- amorphous Cu32Zr28Ni26P14: r2SCAN (remark: a learned potential made the glass) dens. 7.492 g/cm^3, mean coordination 11.4, bond length averaged over all bonds 2.700 angstrom, formation energy E_f -0.451 eV/atom
- amorphous Hf₀.₃₃La₀.₂₈Nb₀.₂₂Sr₀.₁₇O₁.₈: r2SCAN+rVV10 (remark: a learned potential made the glass) dens. 6.565 g/cm^3, Young's modulus 90.1 GPa, average cation coordination number 6.41, bond length averaged over all bonds 2.283 angstrom, formation energy E_f -3.51 eV/atom